Simulation summary

amorphous HfO2 with 6.7 OH per 100 Å² of surface, reaction O-H* + Hf(NO3)4 → O-Hf(NO3)3* + HNO3, 1.19 nm² cell / optB88-vdW//r2SCAN+rVV10 (remark: r2SCAN+rVV10 missed its lab check on barriers; one patch of a glass that a learned potential made) / energy of the transition state with respect to the separated reactants -1.52 eV